First-principles data

[r²SCAN] Ta6VW (I4/mmm) (remark: metallic, and in good metals electrons carry most of the heat): Pugh's ductility index (B/G) = 2.64, P-wave velocity V_P = 4.40 km/s, transverse elastic wave velocity v_t = 2.21 km/s, Debye-averaged speed of sound = 2.48 km/s, T_D = 285 K, minimum phonon thermal conductivity = 0.73 W/(m K)
[r2SCAN+rVV10] EuAu2Cl8 (I422): unscreened plasma frequency = 0.85 eV, √⟨v_F²⟩ = 1.04 ×10⁵ m/s, product of electrical resistivity ρ and carrier mean free path λ = 117 ×10⁻¹⁶ Ω m², lowest plasma frequency ω_p = 0.65 eV, maximum plasma frequency = 1.14 eV, product of resistivity and electron mean free path along the most favourable axis = 83.3 ×10⁻¹⁶ Ω m²
[r²SCAN] Ba3SrIn4 (P4/mmm): mean atomic volume = 37.9 Å³ per atom
[r²SCAN] Ba2Pt6SnP (C2/m): number of electrons in occupied 5p states per Ba atom = 6.0, DOS-weighted average of E − E_F over occupied Ba 5p states = -13.46 eV, number of electrons in occupied 5d states per Pt atom = 9.1, DOS-weighted average of E − E_F over occupied Pt 5d states = -3.21 eV, number of electrons in occupied 5s states per Sn atom = 1.4, DOS-weighted average of E − E_F over occupied Sn 5s states = -8.57 eV
[r²SCAN] Zr3FeIr2 (Cmmm): ⟨V_Bader⟩(Zr) = 13.3 Å3, ⟨V_Bader⟩(Fe) = 17.3 Å3, ⟨V_Bader⟩(Ir) = 23.7 Å3
[HSE06] C6H22N2O6P2 (P21/c): calculated lowest direct bandgap = 8.27 eV, calculated band-gap energy (incl. SOC) = 8.24 eV
[r2SCAN+U] Ba4NdMn3O12 (R-3m): N(E_F) = 0.59 per eV per atom
[r²SCAN] Ti2NiZn3 (P6/mmm): avg. Bader charge (Ti) = 1.24 e, avg. Bader charge (Ni) = -0.80 e, avg. Bader charge (Zn) = -0.56 e
[r²SCAN] BaZn2F7 (Cmmm): interband ε_2 at 3 eV = 0.49, interband ε_2 at 5 eV = 0.01
[r²SCAN] TbCo12B6 (R-3m): N(E_F) = 0.58 per eV per atom
[r²SCAN] PrAuAl (Pnma): minimum gold–aluminum bond distance d_min = 2.67 Å, minimum praseodymium–gold bond distance d_min = 3.13 Å
[r2SCAN+U] CaNiF5 (P21/c): conduction-band effective mass = 12.00 m_0
[r2SCAN with spin–orbit coupling] Cs2CuHgCl6 (I4/mmm): μ_orb of Cu (spins ∥ c) = 0.069 μB, orbital moment μ_L of Cu for b-axis magnetisation = 0.023 μB
[r2SCAN+rVV10] Mo3Se2S4 (P3m1): hole eff. mass (ab plane) = 0.80 m_0, hole effective mass along c = 2.4 m_0
[r²SCAN] Li4RaB2N4 (C2/c): E_above_hull = 0.0 meV atom⁻¹, atomization energy per atom = 4.60 eV atom⁻¹, density ρ = 4.22 g/cm^3, formation enthalpy with spin-orbit coupling = -1.022 eV atom⁻¹
[r²SCAN] Ni8RhSe8 (Fm-3m): minimum nickel–selenium bond distance d_min = 2.29 Å, minimum rhodium–selenium bond distance d_min = 2.53 Å